Simulation summary

YWN3 (C2/c, no. 15) by PBEsol → theoretical smallest direct gap 2.503 eV
(11-20)-oriented LaFe surface (R-3m, no. 166), d_slab = 5.9 Å by HSE06 (remark: doubtful) → work function φ 2.8 eV